DFT results

## GaN (wurtzite), B content 8.33% of cation sites, (0001) layer under equibiaxial strain of 0%, one Ga<sub>44</sub>B<sub>4</sub>N<sub>48</sub> special quasi-random cell, domain-wall-free polarity inversion through the h-BN-like layered structure
DFT-LDA results
remark: not checked against measurements
switching barrier: 497.8 meV per formula unit
energy of the reversed state relative to the start, with the dopants left in place: 0.0 meV per formula unit

## wurtzite AlN with Mg on 16.7% of the cation sites and Ta on 8.33% of the cation sites, stress-free, one quasi-random Al36Mg8Ta4N48 cell, uniform polarization reversal through the layered hexagonal structure
HSE06 on r2SCAN+rVV10 geometries results
remark: not checked against measurements
switching barrier: 133.9 meV per formula unit

## wurtzite AlN with In on 16.7% of the cation sites, with the dopants filling adjacent basal planes in turn, stress-free, Al40In8N48 cell, uniform polarization reversal through the layered hexagonal structure
r2SCAN meta-GGA results
remark: not checked against measurements
switching barrier: 331.5 meV per formula unit
energy of the reversed state relative to the start, with the dopants left in place: 0.1 meV per formula unit
spontaneous polarization (half the charge switched along c): 132.3 μC/cm²

## polar orthorhombic (Pca21) Hf<sub>0.5</sub>Zr<sub>0.5</sub>O<sub>2</sub> with Mg on 3.12% of the cation sites and compensating vacancies on 1.56% of the O sites, (001) film, ε<sub>xx</sub> = ε<sub>yy</sub> = -2%, single SQS cell (Zr<sub>16</sub>Hf<sub>15</sub>MgO<sub>63</sub>), lowest unconstrained switching pathway found, 32 f.u. switched
r2SCAN+rVV10 results
remark: not checked against measurements; the path passes a structure below both polar states
switching barrier: 29.3 meV per formula unit

## GaN (wurtzite), B content 16.7% of cation sites, (0001) layer under equibiaxial strain of +2%, one Ga<sub>40</sub>B<sub>8</sub>N<sub>48</sub> special quasi-random cell, domain-wall-free polarity inversion through the h-BN-like layered structure
DFT-LDA results
remark: not checked against measurements
switching barrier: 393.3 meV per formula unit
energy of the reversed state relative to the start, with the dopants left in place: 1.6 meV per formula unit

## polar orthorhombic (Pca21) HfO2 with Ti on 6.25% of the cation sites, (001) film at -3% biaxial strain, one quasi-random Hf30Ti2O64 cell, uniform polarization reversal with the polar and spacer layers swapping roles
DFT-LDA results
remark: not checked against measurements
switching barrier: 83.9 meV per formula unit
energy of the reversed state relative to the start, with the dopants left in place: 0.0 meV per formula unit
spontaneous polarization (half the charge switched along c): 66.6 μC/cm²

## Ga<sub>0.75</sub>Sc<sub>0.25</sub>N (wurtzite), Gd content 16.7% of cation sites, fully relaxed, one Ga<sub>28</sub>Sc<sub>12</sub>Gd<sub>8</sub>N<sub>48</sub> SQS, uniform switching through the layered hexagonal (P6_3/mmc) structure
HSE06 on r2SCAN+rVV10 geometries results
remark: not checked against measurements
switching barrier: 187.9 meV per formula unit

## polar orthorhombic (Pca21) HfO<sub>2</sub> with Ba on 3.12% of the cation sites and compensating vacancies on 1.56% of the O sites, Hf<sub>31</sub>BaO<sub>63</sub> SQS (one configuration), (111) film strained biaxially by +1%, collective polarization reversal, o-t-o path
DFT-LDA results
remark: not checked against measurements; the tetragonal structure is distorted
switching barrier: 70.6 meV per formula unit
energy of the reversed state relative to the start, with the dopants left in place: 42.6 meV per formula unit
spontaneous polarization (half the charge switched along c): 49.1 μC/cm²

## ZnO (wurtzite), Mg content 50% of cation sites, (0001) film, ε<sub>xx</sub> = ε<sub>yy</sub> = -1%, single SQS cell (Zn<sub>24</sub>Mg<sub>24</sub>O<sub>48</sub>), lowest unconstrained switching pathway found, 48 f.u. switched
DFT (PBEsol) results
remark: not checked against measurements
switching barrier: 55.8 meV per formula unit

## wurtzite GaN with Lu on 8.33% of the cation sites, (0001) film at -3% biaxial strain, one quasi-random Ga44Lu4N48 cell, uniform polarization reversal through the layered hexagonal structure
r2SCAN+rVV10 results
remark: not checked against measurements
switching barrier: 639.3 meV per formula unit
energy of the reversed state relative to the start, with the dopants left in place: 0.0 meV per formula unit
spontaneous polarization (half the charge switched along c): 142.0 μC/cm²

## HfO<sub>2</sub>:Si (polar orthorhombic, Pca2_1) with Si on 3.12% of cation sites and 1.56% of O sites vacant, the vacancies uncompensated, zero stress, single Hf<sub>31</sub>SiO<sub>63</sub> SQS, homogeneous polarization switching via Pbcm, O ions crossing the cation planes
r2SCAN+rVV10 results
remark: not checked against measurements
switching barrier: 172.6 meV per formula unit
energy of the reversed state relative to the start, with the dopants left in place: 7.6 meV per formula unit
spontaneous polarization (half the charge switched along c): 73.1 μC/cm²

## polar orthorhombic (Pca21) HfO2 with Ce on 6.25% of the cation sites, (111) film at +3% biaxial strain, one quasi-random Hf30Ce2O64 cell, uniform polarization reversal with oxygen crossing the cation planes, through Pbcm
HSE06 on r2SCAN+rVV10 geometries results
remark: not checked against measurements
switching barrier: 213.7 meV per formula unit